DFT results

monoclinic AuAlS2 (space group Cc, no. 9) by DFT-r2SCAN => Au 5d orbital occupancy per atom 9.6, band center ε_5d − E_VBM of occupied Au states -3.49 eV, Al 3p orbital occupancy per atom 1.6, S 3p orbital occupancy per atom 4.7, band center ε_3p − E_VBM of occupied S states -3.63 eV
tetragonal LuMn2Si2 (space group I4/mmm, no. 139) by DFT-r2SCAN => Si 3p orbital occupancy per atom 3.1, band center ε_3p − E_F of occupied Si states -3.51 eV